First-principles data

monoclinic Cr5Ge (C2/c); DFT (r2SCAN); average volume per atom: 13.5 Å^3/atom
monoclinic Ge3Se7 (Cc); DFT (r2SCAN); average volume per atom: 30.1 Å^3/atom
tetragonal Mg7NiO8 (P4/mmm); r²SCAN+U; maximum magnetic moment on an individual atom: 1.66 μB; saturation magnetic polarisation Js: 0.00 T; ferromagnetic stabilization energy relative to the lowest competing magnetic order: -94 meV per magnetic atom
tetragonal Zn4As2Se (P-4m2); r²SCAN+rVV10; theoretical density: 5.65 g/cm^3; E_compound − E_competing phases: 11 meV atom⁻¹; cohesive energy Ec: 2.59 eV/atom
YTi3N5 (Cm); DFT (r2SCAN); net spin moment: 0.00 Bohr magnetons per atom
ZrAs2O5 (P-1); r²SCAN+rVV10; formation energy per atom: -2.19 eV/atom
orthorhombic YIn2N3 (Cmc21); r²SCAN+rVV10; formation energy per atom: -0.69 eV/atom
Mn3MoN4 (P-3m1); DFT (r2SCAN); average volume per atom: 9.6 Å^3/atom
BiMoS3 (P-3); r²SCAN+rVV10; net spin moment: 0.00 Bohr magnetons per atom
orthorhombic La2Co3Ni7 (Pmma); DFT (r2SCAN); average volume per atom: 14.3 Å^3/atom
La3YSc3AlO12 (P1); DFT (r2SCAN); formation energy per atom: -3.76 eV/atom
cubic GeTe; r²SCAN+rVV10; net spin moment: 0.00 Bohr magnetons per atom
hexagonal Ti3Mn2Si3 (P63/mcm), (11-22) facet; DFT (r2SCAN); γ_surf: 2.05 J/m2
chalcopyrite MgGeAs2, light: sun, lifetime: 1, gap: HSE06, bands: semilocal; a photovoltaic cell's simulation (drift-diffusion, with HSE06's gap and AMSET on r²SCAN's bands); solar cell efficiency: 18.4 %; open-circuit voltage under solar illumination: 0.87 V; Jsc/Pin under sunlight: 265 mA/W; FF under sunlight: 80 %
monoclinic Ag26W7O34 (C2); hybrid DFT (HSE06); calculated bandgap: 2.61 eV
tetragonal Sc2FeCoRu2Sb2 (P-4m2); DFT (r2SCAN); shear modulus of elasticity: 95 GPa; E: 240 GPa